When PbGeSi4N8 in I-4 is calculated with PBEsol, the effective mass of electrons is 0.40 mₑ.